Relaxed structures from a DFT study of the etch step CH2F2(g) → CH2F (on 1 O) + F (on 2 In) (CH2F2 breaking its C-F bond) on bare bixbyite In2O3(111)

They can include metastable forms, forms that only their symmetry keeps from distorting, and reference structures, such as a clean host or a free molecule. Many lattices were held, and may come from another functional. Learned potentials proposed many of the starting structures, and made any amorphous part.

A slab (1 C, 2 F, 2 H, 48 In and 72 O atoms), relaxed in r2SCAN+rVV10 with the first 40 atoms held:
125
Lattice="14.3236 0 0 -7.1618 12.4046 0 0 0 25" pbc="T T F"
O -0.072 6.263 6
O 1.769 9.211 6
O -1.705 9.331 6
O 3.417 6.011 6.369
O -3.668 6.436 6.37
O 0.243 12.359 6.369
O 10.505 0.03 6.508
O 8.788 2.981 6.468
O 1.933 3.287 6.508
O 5.347 3.3 6.468
O 7.343 6.12 6.468
O 9.039 9.083 6.508
In -0.003 8.268 6.784
In 6.966 1.944 6.857
In 9.152 5.06 6.857
In 5.36 5.396 6.857
In -1.804 5.543 6.966
In 3.259 8.071 6.965
In -1.463 11.191 6.966
In 10.611 2.016 7.104
In 3.6 2.203 7.105
In 1.517 5.307 7.093
In 7.267 8.181 7.105
In -3.327 8.433 7.094
In 1.802 11.065 7.093
In 0.326 2.225 7.333
In -5.4 11.005 7.333
In 5.066 11.575 7.333
O 1.904 0.682 7.372
O 12.775 1.308 7.37
O 6.798 10.41 7.373
O 5.116 0.781 7.595
O 11.085 4.04 7.595
O 5.277 7.579 7.595
O -0.346 4.232 7.854
O 3.665 9.989 7.854
O -3.326 10.585 7.854
O 1.596 7.308 8.069
O -1.633 7.364 8.07
O 0.03 10.133 8.069
O 7.219 2.199 8.966
O 5.451 5.049 8.967
O 8.806 5.153 8.967
O 10.519 1.812 9.243
O 3.47 2.387 9.243
O 7.491 8.2 9.24
O 1.929 4.869 9.382
O -3.918 8.296 9.377
O 1.976 11.644 9.372
O 0.304 1.985 9.479
O -5.596 11.143 9.476
O 5.286 11.677 9.475
In 5.349 1.291 9.767
In 10.528 3.986 9.766
In 5.604 7.118 9.763
In 6.857 10.217 9.841
In 2.043 0.829 9.854
In 12.579 1.352 9.861
In -0.005 4.134 9.988
In 7.16 4.132 9.991
In -3.582 10.338 9.984
In 3.577 10.332 9.976
In 1.738 6.918 10.127
In -2.049 7.44 10.126
In 0.304 10.453 10.129
In 8.718 1.14 10.21
In 3.787 4.28 10.216
In 8.971 6.978 10.211
O -0.31 6.284 10.503
O 1.878 8.995 10.51
O -1.573 9.529 10.494
O -1.938 3.399 10.605
O 5.186 9.021 10.591
O -3.251 12.378 10.6
O 6.827 0.067 10.734
O 10.85 5.882 10.734
O 3.8 6.458 10.739
O 5.511 3.117 11.013
O 8.868 3.218 11.012
O 7.1 6.069 11.011
O 1.624 0.902 11.91
O 12.713 0.949 11.919
O 7.132 10.542 11.899
O 0.339 4.032 12.118
O -3.845 10.091 12.113
O 3.518 10.684 12.086
O 9.043 0.686 12.37
O 3.23 4.23 12.383
O 9.2 7.487 12.379
In -0.325 6.044 12.646
O 1.545 6.977 12.628
O -1.911 7.583 12.611
In -1.769 9.665 12.639
O 0.35 10.271 12.579
In 2.094 9.133 12.666
In 5.364 9.602 12.845
In 7.054 0.08 12.875
In -1.53 2.954 12.891
In 10.721 6.063 12.871
In 3.698 6.263 12.875
In -3.84 12.24 12.887
In 11.042 0.176 13.033
In 1.795 2.727 13.022
In 8.623 9.48 13.018
In 8.961 2.866 13.121
In 5.165 3.209 13.122
In 7.352 6.322 13.119
In 7.156 12.402 13.203
O 6.975 2.146 13.516
O -1.936 4.977 13.479
O 8.972 4.966 13.516
O 5.525 5.293 13.519
O 3.817 8.252 13.502
O -1.886 11.587 13.48
O 3.66 1.834 13.625
O 10.898 2.242 13.644
O 6.911 8.315 13.623
O 0.062 2.004 13.997
O -5.463 11.339 13.994
O 5.387 11.441 14.006
F 2.531 10.872 14.851
H 3.866 9.562 15.606
C 3.322 10.448 15.937
H 3.946 11.29 16.231
F 2.459 10.122 16.924

A slab (1 C, 2 F, 2 H, 48 In and 72 O atoms), relaxed in r2SCAN+rVV10 with the first 40 atoms held:
125
Lattice="14.3236 0 0 -7.1618 12.4046 0 0 0 25" pbc="T T F"
O -0.072 6.263 6
O 1.769 9.211 6
O -1.705 9.331 6
O 3.417 6.011 6.369
O -3.668 6.436 6.37
O 0.243 12.359 6.369
O 10.505 0.03 6.508
O 8.788 2.981 6.468
O 1.933 3.287 6.508
O 5.347 3.3 6.468
O 7.343 6.12 6.468
O 9.039 9.083 6.508
In -0.003 8.268 6.784
In 6.966 1.944 6.857
In 9.152 5.06 6.857
In 5.36 5.396 6.857
In -1.804 5.543 6.966
In 3.259 8.071 6.965
In -1.463 11.191 6.966
In 10.611 2.016 7.104
In 3.6 2.203 7.105
In 1.517 5.307 7.093
In 7.267 8.181 7.105
In -3.327 8.433 7.094
In 1.802 11.065 7.093
In 0.326 2.225 7.333
In -5.4 11.005 7.333
In 5.066 11.575 7.333
O 1.904 0.682 7.372
O 12.775 1.308 7.37
O 6.798 10.41 7.373
O 5.116 0.781 7.595
O 11.085 4.04 7.595
O 5.277 7.579 7.595
O -0.346 4.232 7.854
O 3.665 9.989 7.854
O -3.326 10.585 7.854
O 1.596 7.308 8.069
O -1.633 7.364 8.07
O 0.03 10.133 8.069
O 7.211 2.212 8.959
O 5.445 5.041 8.962
O 8.805 5.154 8.962
O 10.523 1.809 9.245
O 3.465 2.395 9.236
O 7.501 8.193 9.233
O 1.914 4.884 9.397
O -3.919 8.292 9.371
O 1.975 11.643 9.359
O 0.28 1.972 9.492
O -5.598 11.141 9.48
O 5.302 11.675 9.468
In 5.604 7.091 9.744
In 2.046 0.835 9.816
In 5.345 1.295 9.767
In 10.529 3.978 9.766
In 6.86 10.208 9.804
In 12.558 1.322 9.928
In -0.013 4.131 10.001
In 7.156 4.134 9.988
In -3.576 10.336 9.976
In 3.579 10.335 9.963
In -2.049 7.434 10.124
In 0.307 10.444 10.139
In 8.702 1.143 10.181
In 3.772 4.29 10.217
In 1.733 6.96 10.157
In 8.976 6.97 10.202
O -0.311 6.283 10.516
O 5.205 8.995 10.536
O -1.588 9.519 10.478
O 12.378 3.36 10.648
O 1.918 9.029 10.576
O -3.263 12.381 10.591
O 6.806 0.066 10.711
O 10.857 5.871 10.73
O 3.796 6.46 10.738
O 5.495 3.126 11.009
O 8.862 3.238 11
O 7.099 6.07 11.005
O 1.643 0.938 11.874
O 7.09 10.55 11.894
O 12.628 0.862 12.019
O 3.706 10.715 12.037
O 0.317 4.028 12.135
O -3.854 10.102 12.106
O 8.998 0.717 12.293
O 3.213 4.24 12.386
O 9.198 7.489 12.365
O 0.309 10.287 12.484
O -1.925 7.58 12.619
In -1.775 9.661 12.625
In -0.319 6.052 12.667
O 1.529 7.028 12.661
In 5.38 9.472 12.722
In 2.14 9.328 12.797
In 7.057 0.065 12.87
In -1.579 2.931 12.925
In 10.719 6.063 12.868
In 3.639 6.283 12.875
In -3.823 12.256 12.869
In 1.786 2.749 13.025
In 8.627 9.485 12.995
In 0.043 0.037 13.067
In 8.926 2.873 13.103
In 5.152 3.224 13.119
In 7.343 6.307 13.112
In 10.858 0.122 13.167
O 6.951 2.146 13.506
O -1.945 4.97 13.483
O 8.964 4.971 13.514
O 5.499 5.313 13.506
O 3.829 8.266 13.483
O -1.894 11.582 13.481
O 3.644 1.844 13.626
O 6.929 8.313 13.616
O 10.842 2.22 13.659
O 0.05 1.98 13.982
O -5.49 11.36 13.955
O 5.488 11.342 14.123
F 2.411 11.065 14.26
C 5.293 11.361 15.49
F 11.655 0.08 15.767
H 4.727 10.487 15.829
H 6.23 11.503 16.038

A slab (1 C, 2 F, 2 H, 48 In and 72 O atoms), relaxed in r2SCAN+rVV10 with the first 40 atoms held:
125
Lattice="14.3236 0 0 -7.1618 12.4046 0 0 0 25" pbc="T T F"
O -0.072 6.263 6
O 1.769 9.211 6
O -1.705 9.331 6
O 3.417 6.011 6.369
O -3.668 6.436 6.37
O 0.243 12.359 6.369
O 10.505 0.03 6.508
O 8.788 2.981 6.468
O 1.933 3.287 6.508
O 5.347 3.3 6.468
O 7.343 6.12 6.468
O 9.039 9.083 6.508
In -0.003 8.268 6.784
In 6.966 1.944 6.857
In 9.152 5.06 6.857
In 5.36 5.396 6.857
In -1.804 5.543 6.966
In 3.259 8.071 6.965
In -1.463 11.191 6.966
In 10.611 2.016 7.104
In 3.6 2.203 7.105
In 1.517 5.307 7.093
In 7.267 8.181 7.105
In -3.327 8.433 7.094
In 1.802 11.065 7.093
In 0.326 2.225 7.333
In -5.4 11.005 7.333
In 5.066 11.575 7.333
O 1.904 0.682 7.372
O 12.775 1.308 7.37
O 6.798 10.41 7.373
O 5.116 0.781 7.595
O 11.085 4.04 7.595
O 5.277 7.579 7.595
O -0.346 4.232 7.854
O 3.665 9.989 7.854
O -3.326 10.585 7.854
O 1.596 7.308 8.069
O -1.633 7.364 8.07
O 0.03 10.133 8.069
O 7.224 2.195 8.965
O 5.458 5.048 8.964
O 8.806 5.154 8.966
O 10.519 1.814 9.242
O 3.47 2.383 9.242
O 7.49 8.204 9.243
O 1.929 4.866 9.373
O -3.916 8.297 9.38
O 1.98 11.646 9.375
O 0.308 1.988 9.479
O -5.597 11.143 9.48
O 5.284 11.677 9.477
In 5.35 1.288 9.764
In 12.582 1.354 9.842
In 10.526 3.989 9.763
In 5.601 7.124 9.765
In 2.042 0.83 9.859
In 6.855 10.218 9.856
In -0.001 4.138 9.988
In 7.162 4.132 9.988
In -3.582 10.338 9.987
In 3.58 10.335 9.984
In 1.733 6.91 10.131
In -2.049 7.436 10.125
In 0.304 10.453 10.123
In 8.718 1.141 10.21
In 3.793 4.28 10.201
In 8.969 6.981 10.213
O -0.322 6.276 10.507
O 1.875 9.001 10.489
O -1.569 9.526 10.502
O -1.937 3.4 10.593
O 5.181 9.028 10.601
O -3.251 12.378 10.603
O 6.827 0.059 10.733
O 10.845 5.882 10.735
O 3.804 6.457 10.724
O 5.523 3.107 11.006
O 8.869 3.217 11.011
O 7.1 6.07 11.011
O 1.62 0.909 11.918
O 12.722 0.954 11.901
O 7.126 10.544 11.912
O 0.338 4.034 12.121
O -3.844 10.091 12.117
O 3.498 10.683 12.115
O 3.244 4.217 12.344
O 9.041 0.685 12.375
O 9.199 7.489 12.381
O 1.553 6.96 12.553
O -1.908 7.579 12.631
In 2.091 9.095 12.633
In -1.767 9.661 12.644
O 0.359 10.26 12.612
In -0.326 6.043 12.667
In -1.538 2.957 12.847
In 7.049 0.081 12.869
In 10.716 6.062 12.872
In 3.694 6.244 12.863
In 5.353 9.604 12.888
In -3.84 12.242 12.887
In 11.056 0.191 13.017
In 1.805 2.741 13.026
In 8.62 9.484 13.021
In 8.956 2.87 13.119
In 5.165 3.206 13.111
In 7.345 6.324 13.119
In -0.004 0.006 13.206
O 6.975 2.144 13.518
O -1.952 4.962 13.472
O 8.964 4.968 13.52
O 5.523 5.286 13.516
O 3.811 8.233 13.481
O -1.884 11.584 13.483
O 3.664 1.832 13.626
O 10.898 2.251 13.627
O 6.914 8.315 13.631
O 0.049 2.024 14.004
O -5.461 11.345 13.998
O 5.385 11.462 13.997
F 1.94 4.295 15.121
F 0.355 5.823 15.218
H 0.009 3.831 15.422
C 0.729 4.596 15.72
H 0.902 4.705 16.79

A slab (1 C, 2 F, 2 H, 48 In and 72 O atoms), relaxed in r2SCAN+rVV10 with the first 40 atoms held:
125
Lattice="14.3236 0 0 -7.1618 12.4046 0 0 0 25" pbc="T T F"
O -0.072 6.263 6
O 1.769 9.211 6
O -1.705 9.331 6
O 3.417 6.011 6.369
O -3.668 6.436 6.37
O 0.243 12.359 6.369
O 10.505 0.03 6.508
O 8.788 2.981 6.468
O 1.933 3.287 6.508
O 5.347 3.3 6.468
O 7.343 6.12 6.468
O 9.039 9.083 6.508
In -0.003 8.268 6.784
In 6.966 1.944 6.857
In 9.152 5.06 6.857
In 5.36 5.396 6.857
In -1.804 5.543 6.966
In 3.259 8.071 6.965
In -1.463 11.191 6.966
In 10.611 2.016 7.104
In 3.6 2.203 7.105
In 1.517 5.307 7.093
In 7.267 8.181 7.105
In -3.327 8.433 7.094
In 1.802 11.065 7.093
In 0.326 2.225 7.333
In -5.4 11.005 7.333
In 5.066 11.575 7.333
O 1.904 0.682 7.372
O 12.775 1.308 7.37
O 6.798 10.41 7.373
O 5.116 0.781 7.595
O 11.085 4.04 7.595
O 5.277 7.579 7.595
O -0.346 4.232 7.854
O 3.665 9.989 7.854
O -3.326 10.585 7.854
O 1.596 7.308 8.069
O -1.633 7.364 8.07
O 0.03 10.133 8.069
O 7.217 2.201 8.966
O 5.452 5.05 8.968
O 8.806 5.159 8.965
O 10.519 1.815 9.241
O 3.47 2.385 9.244
O 7.49 8.202 9.242
O 1.929 4.865 9.38
O -3.916 8.299 9.378
O 1.98 11.643 9.372
O 0.305 1.985 9.479
O -5.597 11.142 9.478
O 5.284 11.677 9.477
In 5.349 1.289 9.767
In 10.527 3.991 9.764
In 5.601 7.122 9.765
In 6.855 10.217 9.848
In 2.042 0.828 9.854
In 12.578 1.355 9.855
In -0.006 4.133 9.987
In 7.16 4.137 9.991
In -3.581 10.339 9.986
In 3.579 10.332 9.982
In 1.737 6.911 10.125
In -2.048 7.442 10.125
In 0.305 10.457 10.125
In 8.715 1.145 10.201
In 3.789 4.279 10.215
In 8.97 6.982 10.212
O -0.312 6.282 10.501
O 1.874 8.992 10.502
O -1.568 9.53 10.499
O -1.939 3.402 10.602
O 5.182 9.024 10.597
O -3.252 12.378 10.6
O 6.825 0.062 10.73
O 10.851 5.886 10.734
O 3.799 6.455 10.737
O 5.512 3.115 11.012
O 8.869 3.23 11.008
O 7.099 6.072 11.012
O 1.624 0.902 11.911
O 12.716 0.955 11.913
O 7.13 10.54 11.905
O 0.337 4.029 12.117
O -3.84 10.091 12.116
O 3.504 10.678 12.105
O 9.045 0.703 12.339
O 3.232 4.225 12.382
O 9.201 7.49 12.378
In -0.329 6.041 12.644
O 1.545 6.962 12.619
O -1.908 7.585 12.616
In 2.092 9.105 12.648
In -1.763 9.668 12.642
O 0.362 10.268 12.602
In 7.066 0.083 12.873
In -1.531 2.955 12.888
In 10.722 6.067 12.871
In 3.705 6.254 12.874
In 5.359 9.604 12.875
In -3.836 12.239 12.888
In 11.036 0.18 13.011
In 1.795 2.726 13.021
In 8.624 9.482 13.02
In 8.966 2.87 13.114
In 5.169 3.203 13.12
In 7.353 6.323 13.12
In 7.158 12.402 13.2
O 6.982 2.147 13.514
O -1.938 4.977 13.481
O 8.975 4.969 13.518
O 5.53 5.286 13.518
O 3.815 8.242 13.489
O -1.877 11.592 13.476
O 3.661 1.832 13.627
O 6.916 8.314 13.629
O 10.9 2.242 13.652
O 0.062 2.005 13.999
O -5.458 11.34 13.995
O 5.393 11.455 14.001
F 2.587 11.802 15.018
H 11.004 0.497 16.155
H 4.098 11.085 16.151
C 3.386 11.909 16.177
F 2.544 11.799 17.222

A slab (1 C, 2 F, 2 H, 48 In and 72 O atoms), relaxed in r2SCAN+rVV10 with the first 40 atoms held:
125
Lattice="14.3236 0 0 -7.1618 12.4046 0 0 0 25" pbc="T T F"
O -0.072 6.263 6
O 1.769 9.211 6
O -1.705 9.331 6
O 3.417 6.011 6.369
O -3.668 6.436 6.37
O 0.243 12.359 6.369
O 10.505 0.03 6.508
O 8.788 2.981 6.468
O 1.933 3.287 6.508
O 5.347 3.3 6.468
O 7.343 6.12 6.468
O 9.039 9.083 6.508
In -0.003 8.268 6.784
In 6.966 1.944 6.857
In 9.152 5.06 6.857
In 5.36 5.396 6.857
In -1.804 5.543 6.966
In 3.259 8.071 6.965
In -1.463 11.191 6.966
In 10.611 2.016 7.104
In 3.6 2.203 7.105
In 1.517 5.307 7.093
In 7.267 8.181 7.105
In -3.327 8.433 7.094
In 1.802 11.065 7.093
In 0.326 2.225 7.333
In -5.4 11.005 7.333
In 5.066 11.575 7.333
O 1.904 0.682 7.372
O 12.775 1.308 7.37
O 6.798 10.41 7.373
O 5.116 0.781 7.595
O 11.085 4.04 7.595
O 5.277 7.579 7.595
O -0.346 4.232 7.854
O 3.665 9.989 7.854
O -3.326 10.585 7.854
O 1.596 7.308 8.069
O -1.633 7.364 8.07
O 0.03 10.133 8.069
O 7.221 2.197 8.966
O 5.454 5.05 8.967
O 8.806 5.156 8.966
O 10.52 1.815 9.242
O 3.474 2.383 9.243
O 7.489 8.204 9.243
O 1.931 4.863 9.378
O -3.919 8.296 9.375
O 1.98 11.642 9.374
O 0.306 1.986 9.478
O -5.598 11.143 9.479
O 5.283 11.679 9.478
In 5.355 1.286 9.768
In 10.527 3.989 9.765
In 5.601 7.124 9.765
In 2.044 0.829 9.851
In 12.58 1.357 9.856
In 6.854 10.219 9.854
In -0.004 4.133 9.986
In 7.161 4.135 9.988
In -3.583 10.337 9.982
In 3.58 10.336 9.986
In 1.739 6.908 10.124
In -2.051 7.441 10.125
In 0.305 10.452 10.127
In 8.72 1.142 10.208
In 3.791 4.277 10.21
In 8.969 6.981 10.212
O -0.313 6.281 10.498
O 1.88 8.99 10.494
O -1.573 9.53 10.494
O -1.937 3.404 10.601
O 5.18 9.027 10.6
O -3.248 12.376 10.599
O 6.833 0.063 10.741
O 10.848 5.883 10.735
O 3.802 6.451 10.734
O 5.516 3.112 11.009
O 8.865 3.224 11.01
O 7.099 6.071 11.012
O 1.633 0.908 11.909
O 12.725 0.961 11.913
O 7.127 10.544 11.91
O 0.342 4.032 12.116
O -3.844 10.09 12.111
O 3.495 10.685 12.117
O 9.059 0.7 12.357
O 3.238 4.219 12.378
O 9.201 7.489 12.379
In -0.329 6.042 12.64
O 1.547 6.955 12.608
O -1.911 7.585 12.608
In 2.092 9.096 12.639
In -1.77 9.667 12.637
O 0.356 10.253 12.579
In 7.089 0.059 12.887
In -1.522 2.962 12.889
In 10.72 6.064 12.872
In 3.709 6.25 12.871
In 5.354 9.609 12.888
In -3.834 12.24 12.875
In 11.058 0.197 13.026
In 1.803 2.727 13.024
In 8.622 9.483 13.02
In 8.96 2.871 13.115
In 5.174 3.204 13.113
In 7.353 6.326 13.12
In -0.001 0 13.206
O 6.977 2.144 13.541
O -1.935 4.982 13.481
O 8.971 4.969 13.52
O 5.532 5.285 13.519
O 3.815 8.236 13.479
O -1.881 11.589 13.487
O 3.672 1.829 13.643
O 10.902 2.261 13.636
O 6.915 8.315 13.626
O 0.07 2.009 13.997
O -5.453 11.343 13.992
O 5.386 11.461 13.997
F 0.639 12.181 15.207
H 5.899 0.316 15.616
C 6.868 0.316 16.117
H 7.244 1.297 16.406
F -0.31 11.892 17.175
